DFT results

1. Sn2Ba3O7 (Cmmm), -0.8% isotropic strain within the (100) plane: rigid-ion Morse (force field) volume per atom 15 Å3/atom
2. Y5N (R-3m), uniaxially strained by -1.5% along [1-100]: HSE06 volume per atom 27 Å3/atom
3. GaTlSSe (P3m1), uniaxially strained by +0.75% along [1-100]: r2SCAN+D3(BJ) volume per atom 26 Å3/atom
4. PdSrGe3 (I4mm): HSE06 volume per atom 21 Å3/atom
5. MnMgSe2 (P4/mmm), at 2.5 GPa: HSE06 (remark: not the ground state) volume per atom 20 Å3/atom
6. Ti2ZrMoO8 (P422), at 4.5 GPa: PBEsol volume per atom 10 Å3/atom
7. CoNi4Fe3 (I4/mmm): PBEsol (remark: doubtful) volume per atom 11 Å3/atom
8. GePbC2 (P3m1), at 2 GPa: r2SCAN+rVV10 volume per atom 15 Å3/atom